With DFT-PBE, we obtain for hexagonal Al1 Cu3 (P-6m2, hexagonal) a volume of 12.7 Å³/atom.
With DFT-r2SCAN, we obtain for wurtzite AlN (P6_3mc, hexagonal) (-0.75% biaxial strain in the (0001) plane) a hole mass (harmonic mean over directions) of 0.670 m_e.
Calculations on zinc-blende CdSe (F-43m) (+0.5% biaxial strain in the (001) plane) with PET-OMAD-S (machine-learned potential) yield an energy relative to the unstrained cell of 0.170 meV/atom and a mean in-plane stress, positive in tension of 0.196 GPa.
Calculations on rhombohedral C1 Hf1 Ta1 (R3m, rhombohedral) with DFT-PBEsol yield an elastic Debye temperature of 275.1 K.
Calculations on cubic C4 Nb1 Ta3 (Pm-3m, cubic) with DFT-r2SCAN yield a formation energy of -0.73 eV/atom.
With DFT-PBEsol, we obtain for rhombohedral I1 Mg2 P1 (R-3m, rhombohedral) a hole mass (harmonic mean over directions) of 0.364 m_e, a shear modulus (Hill average) of 26.60 GPa, a Young's modulus (Hill average) of 67.36 GPa, an elastic constant C11 of 108.6 GPa and an elastic constant C12 of 28.55 GPa.
Calculations on antifluorite Rb2Te with PBE+D3(BJ) (remark: doubtful) yield a hole mass (harmonic mean over directions) of 2.250 m_e.
With DFT-PBEsol, we obtain for cubic B6 Y1 (Pm-3m, cubic) a formation energy of -0.40 eV/atom.
Experiment gives C (diamond, Fd-3m) at ambient pressure a smallest direct gap of 7.02 eV (single crystal, 295 K, reflectance). With GLLB-SC, we obtain for cubic C (Fd-3m, cubic) (at 12 GPa) a calculated smallest direct gap of 7.117 eV.
Calculations on cubic Ag1 In1 Ni2 (Fm-3m, cubic) with DFT-PBEsol yield a lowest optical phonon at the zone centre (negative if imaginary) of 151.8 cm⁻¹.
Calculations on trigonal Ge1 Mg1 N2 (P3m1, trigonal) with DFT-PBEsol (remark: without LO-TO splitting) yield a highest zone-center phonon of 819 cm-1.
Measurements on unstrained SiC (3C, F-43m) find a smallest direct gap of 5.8 eV (X5v-X1c critical point transition, assigned with band calculation, reflectivity). Calculations on 2H-SiC (P6_3mc, hexagonal) (+0.8% biaxial strain in the (11-20) plane) with GFN1-xTB (tight binding) yield a calculated smallest direct gap of 4.129 eV.